DFT results

rev-vdW-DF2 predicts that the band of the rock of CH3 bonded to C (mixed with the bend of CH bonded to two C and Hf; the higher in wavenumber of 2 such; 3 modes per cell) at the reacting site after the step O-H* + Hf(MeCp)2Me(OMe) → O-Hf(MeCp)2(OMe)* + CH4 on hydroxylated (101) face of α-cristobalite SiO₂ with 4.9 OH nm⁻² present as single silanols (cell covering 1.6 square nanometres) (remark: not checked against measurements; the product may have lower forms) has an infrared intensity (per cell, field normal to the surface) of 31 km/mol.
DFT-PBEsol predicts that the band of the antisymmetric deformation of SiH3 bonded to Si (2 modes per cell) at the reacting site after the step SiH4(g) → SiH3* + H* (at two neighbouring top atoms (bare Si and bare Si)) on otherwise H-covered Si(111) (1.2 nm² cell) (remark: not checked against measurements; the product may have lower forms; rough, from few k-points) has an infrared intensity (per cell, summed over both in-plane directions) of 130 km/mol.